the reaction CH2CH* → C2H2* + H* on Mo(110) was studied in harmonic transition-state theory on rev-vdW-DF2 (remark: this method missed its lab check on barriers; the saddle is mainly another motion than the bond's breaking), where its log₁₀ of the forward rate constant kf (s⁻¹) at 200 °C equals 12.3, its log₁₀ of the forward rate constant kf (s⁻¹) at 300 °C equals 12.3, its log₁₀ of the forward rate constant kf (s⁻¹) at 400 °C equals 12.4 and its log10 of the site-normalized backward rate constant in s⁻¹ at unit coverages, 300 °C equals 2.1. CO2(ads) → CO(ads) + O(ads) on Ru(0001) at an O precoverage of 5.9 nm⁻² (cell cross-section 1.02 nm^2) was studied in harmonic transition-state theory on optB88-vdW//rev-vdW-DF2 (remark: the same calculation in rev-vdW-DF2 missed its lab check on clean surfaces' barriers; the barrier may be too high, as the path starts above the reactants' lowest state), where its log₁₀ of the forward rate constant kf (s⁻¹) at 200 °C equals 2.8, its log₁₀ of the forward rate constant kf (s⁻¹) at 300 °C equals 4.3, its log₁₀ of the forward rate constant kf (s⁻¹) at 400 °C equals 5.4, its log10 of the site-normalized backward rate constant in s⁻¹ at unit coverages, 300 °C equals -0.9 and its log10 of the reactive sticking probability at 300 °C, assuming no blocking by the layer equals -7.1.